Simulation summary

| Formula | Space group | Case | experiment | Theory | Computed smallest direct gap [eV] |
|---|---|---|---|---|---|
| potassium lutetium oxide (KLuO2) | No. 166 | - | - | B3LYP | 5.608 |
| CsKSb2SSe3 | No. 1 | - | - | r2SCAN+D3(BJ)-ATM | 1.913 |
| chalcopyrite AgAlTe2 | - | under an applied pressure of 4 GPa | AgAlTe2 (chalcopyrite, I-42d) at ambient pressure: band gap 2.27 eV (300 K) | MN12-SX | 2.457 |
| potassium lithium vanadium oxide (KLi2VO4) | No. 121 | - | - | HSE12+SOC | 6.040 |
| Ag2Ga2SSe3 | No. 5 | - | - | GLLB-SC | 1.391 |
| mercury cadmium telluride (HgCdTe2) | No. 8 | - | - | r2SCAN | 0.293 |
| magnesium cadmium zinc selenide (Mg2CdZn2Se5) | No. 160 | +1.5% (0001) biaxial strain | - | LAK | 2.090 |
| Zr2S3Te | No. 31 | - | - | HSE06 | 0.484 |